Formula & Symmetry & Case & Functional & Remark & Result \\
\hline
iron monostannide (FeSn) & - & (10-11)-oriented slab, slab thickness of about 8 Å & HSE06 hybrid DFT & - & theoretical band gap E$_g$ 0.0 eV \\
orthorhombic Ba$_2$MgAs$_2$ & Cmc2$_1$, #36 & (100) slab, d$_{slab}$ = 6.8 Å & r2SCAN+SOC & doubtful: it includes the strain energy of another functional's geometry & specific surface energy 0.9 J/m2 \\
monoclinic ScTeSe$_4$ & C2/m, #12 & - & rVV10 & - & bulk modulus B$_0$ 36 GPa \\
hexagonal Nb$_3$MoN$_4$ & P-6m2, #187 & - & HSE06 hybrid DFT & - & near-Fermi-level density of states (DOS, window half-width ≈ 0.4 eV) 0.250 states/eV per atom \\
tetragonal TiRu$_3$Al$_2$ & P4/mmm, #123 & neutral Ru-on-Al antisite defect, 24-atom host supercell, chemical potentials taken from the elemental phases & r2SCAN meta-GGA & doubtful & E$_{form}$ 2.2 eV \\
monoclinic MgSc$_2$CSn & P2/m, #10 & Mg-site Ca, on 1 of 6 sublattice sites & r2SCAN meta-GGA & - & near-Fermi-level density of states (DOS, window half-width ≈ 0.4 eV) 0.153 states/eV per atom \\
Pt2CuZn & R-3m & neutral Zn vacancy, 36-atom cell & HSE06 hybrid DFT & - & near-Fermi-level density of states (DOS, window half-width ≈ 0.4 eV) 0.378 states/eV per atom \\
tetragonal Mg$_2$NiAg & P4/mmm, #123 & (110) slab, d$_{slab}$ = 19.5 Å & r2SCAN meta-GGA & - & electron work function 4.0 eV \\